With PBEsol + Boltzmann transport with a constant mean free path, we obtain for osmium dioxide in Pa-3 (r2SCAN-optimized geometry) (remark: not checked against measurements) an orbital contribution to the transverse MR ratio (3-axis avg., B·λ = 100 T·nm) of 1.5 %, an orbital contribution to the transverse MR ratio (3-axis avg., B·λ = 1000 T·nm) of 50 %, an orbital Δρ/ρ (B ∥ I, three-axis average, Bℓ = 100 T nm) of 1.2 % and an orbital Δρ/ρ (B ∥ I, three-axis average, Bℓ = 1000 T nm) of 34 %.